Calculated properties

crystal & space group & case & functional & result \\
\hline
Mo$_{3}$CoNi$_{2}$Si$_{3}$ & Imm2 & (100) facet, 5.5 Å slab & r2SCAN+rVV10 & surface energy σ 2.30 J/m^2 \\
Hf2ZrS4Te2 & C2/m & - & HSE06+D3 & lattice constant a 14.84 angstrom; lattice constant b 3.754 angstrom; unit cell dimension c 8.879 angstrom; mass density 5.856 g/cc; avg. NN distance r$_{NN}$ 2.604 angstrom; conventional-cell β 107.6 deg \\
RbLiCl2 & P4/nmm & (100) surface, 9.4 Å film & WC & ionization potential (IP) 6.27 eV \\
In$_{5}$GaP$_{5}$As & Pmm2 & - & HSE06 & computed widest DOS gap near the Fermi level E$_{F}$ 1.262 eV; computed electronic gap between occupied and empty levels 1.262 eV \\